With rev-vdW-DF2//r2SCAN+rVV10, we obtain for the reaction O-[C4H12NSi]* + MoF6 → O-MoF5* + [C4H12NSi]F at a full inhibitor layer of bis(dimethylamino)dimethylsilane (bound by SiMe2(NMe2)2 + H* → SiC4H12N* + C2H7N; 2.1 per nm²) on a-SiO₂ with a surface OH coverage of 4.1 per nm² (1.45 nm² of surface per supercell) (remark: not checked against measurements; one patch of a glass that a learned potential made; the slab has a lower form) a transition-state level, with the zero of energy at the separated reactants of 1.56 eV, an activation barrier relative to the adsorbed state of 2.16 eV and a ΔE_rxn (separated reactants → adsorbed products) of 0.27 eV. Calculations on the reaction AlMe3 → C3H8Al* + H* (by C-H scission; AlMe3 = trimethylaluminium) at a full inhibitor layer of butanethiol (bound by BuSH → C4H9S* + ½ H2; 5.7 per nm²) on bare Ru(0001) (1.57 nm² cell) with rev-vdW-DF2//r2SCAN+rVV10 (remark: not checked against measurements; a higher saddle may lie on the way; other bonds change too; the inhibitors move aside, over an unknown barrier; the top may be a constrained point on the way into the layer) yield a transition-state level, with the zero of energy at the separated reactants of 2.42 eV and a ΔETS = ETS(with inhibitor) − ETS(without inhibitor), best site on each surface of 3.71 eV. With r2SCAN+rVV10, we obtain for the reaction N-H* + HfCp(NMe2)3 → N-Hf(C5H5)(NMe2)2* + HNMe2 (HfCp(NMe2)3 = (cyclopentadienyl)tris(dimethylamido)hafnium) at a full inhibitor layer of 2,2,6,6-tetramethyl-3,5-heptanedione (enol) (bound by Hthd + NH2* → C11H19O2* + NH3; 1.7 per nm²) on amorphous Si₃N₄ surface with 4.3 NH₂ nm⁻² and 4.3 NH nm⁻² (1.16 nm² of surface per supercell) (remark: not checked against measurements; from a constrained structure, not a true saddle; its edge-sharing tetrahedra may be unusually reactive; one patch of a glass that a learned potential made; the slab has a lower form) a transition-state level, with the zero of energy at the separated reactants of 6.52 eV, an activation barrier relative to the adsorbed state of 7.26 eV and a ΔETS = ETS(with inhibitor) − ETS(without inhibitor), best site on each surface of 7.00 eV. With optB88-vdW//r2SCAN+rVV10, we obtain for the reaction O-H* + MoCl5 → O-MoCl4* + HCl at a full inhibitor layer of bis(dimethylamino)dimethylsilane (bound by SiMe2(NMe2)2 + H* → SiC4H12N* + C2H7N; 1.8 per nm²) on amorphous Al2O3 with 7.2 OH per nm² (1.11 nm² cell) (remark: not checked against measurements; one patch of a glass that a learned potential made; the slab has a lower form; the top may be a constrained point on the way into the layer) a transition-state level, with the zero of energy at the separated reactants of -0.54 eV and a ΔETS = ETS(with inhibitor) − ETS(without inhibitor), best site on each surface of 0.69 eV. Calculations on the reaction Hf(OtBu)4 → C16H35HfO4* + H* (by C-H scission; Hf(OtBu)4 = tetrakis(tert-butoxo)hafnium) at a full inhibitor layer of (dimethylamino)trimethylsilane (bound by SiMe3(NMe2) → SiC5H14N* + ½ H2; 2.0 per nm²) on bare W(110) surface (1.48 nm² of surface per supercell) with r2SCAN+rVV10 (remark: not checked against measurements) yield a transition-state level, with the zero of energy at the separated reactants of 0.98 eV, an activation barrier relative to the adsorbed state of 1.76 eV, a ΔETS = ETS(with inhibitor) − ETS(without inhibitor), best site on each surface of 3.89 eV and a ΔE_rxn (separated reactants → adsorbed products) of -0.35 eV.